compound; space group; system; theory; net magnetization [μ_B/atom]; observed
Fe4 Ni3 Pt1; C2, no. 5; -; r²SCAN; 1.7; -
BaCuSnF6; C2; -; GGA-PBEsol; 0.1; -
Bi2 Pr1 Zn3; P3̄m1, no. 164; keeping the Li₃PrBi₂ lattice; PBEsol+SOC; 0.4; -
Al3 Ni2 Ru4 Ti3; P3̄m1, no. 164; ordered, space group P3̄m1, 33% unlike pairs; r²SCAN; 0.1; -
Al3 Mn2 Ni1; P4/mmm, no. 123; -; PBEsol+SOC; 0.7; -
N2 P1 U2; P3̄m1, no. 164; -; HSE; 0.6; -
Cr1 Cs1 Te2; R3m, no. 160; at 1 GPa; MN15; 0.8; -
Ga2 Mn1; P4/mmm, no. 123; -; GGA-PBEsol; 0.4; -
F6 Mn1 Sr1; P312, no. 149; -; WC; 0.4; -
Ca2 Mn1 O4; I4/mmm, no. 139; keeping the Ca₂TaO₄ lattice; DFT-LDA; 0.4; -
Cl6 In2 Mn1 Pb1; R3̄, no. 148; -; MS2; 0.5; -
Fe1 Ga1 Ni2; P4/mmm, no. 123; -; HSE; 1.0; Fe1 Ga1 Ni2 (orthorhombic martensite): saturation moment per atom 0.792 μB (5 K)